Computed values

| Compound | Space group | Case | Theory | Distance from the Pb atom to its nearest neighbour, Se (charge +2) [Å] | Displacement of the Pb atom from the lattice site (charge +2) [Å] |
|---|---|---|---|---|---|
| cubic ordered Mg0.125Zn0.875Se | F-43m | substitutional Pb on the Zn site (PbZn), an ordered alloy, on the 4b site with 4 Se neighbours at a mean 2.47 Å | r2SCAN | 2.66 | 0.05 |